Calculated properties

Crystal; Space group; Method; Result
NbSe2ICl; P-1; r2SCAN+rVV10; "number of electrons in occupied 4d states per Nb atom 4.0; number of electrons in occupied 4p states per Se atom 4.1; occupied Se 4p band center relative to the valence band maximum -3.64 eV; number of electrons in occupied 5p states per I atom 5.2; occupied I 5p band center relative to the valence band maximum -2.34 eV; number of electrons in occupied 3p states per Cl atom 5.4"
GaLaO3; I4/mcm; DFT (r2SCAN); electron effective mass m* 0.68 m0
ZnMg5O6; C2/m; hybrid DFT (HSE06); calculated VBM–CBM gap 5.50 eV
MnTlGeSe3; P2_1/m; r2SCAN+rVV10; "shortest Ge–Se bond length 2.44 Å; shortest Mn–Se bond length 2.52 Å; shortest Tl–Se bond length 3.23 Å"
RbCoH4; C2/m; DFT (r2SCAN); "DOS effective mass m_d* of the conduction band 2.3 m0; electron effective density of states (Nc) at 300 K 9e+19 cm⁻³; energy of the next conduction band above the lowest one 0.25 eV; m_h* 1.7 m0; hole DOS mass m_dh 4.0 m0; effective density of states in the valence band at 300 K 2e+20 cm⁻³"
VPtB; Cmcm; DFT (r2SCAN); average volume per atom 11.2 Å3/atom
GaCu4Mn; Cmmm; DFT (r2SCAN); "μ_0M 0.60 T; spin polarisation at the Fermi level 4 %"
Au2Zn; P63/mmc; hybrid DFT (HSE06); calculated VBM–CBM gap 0.00 eV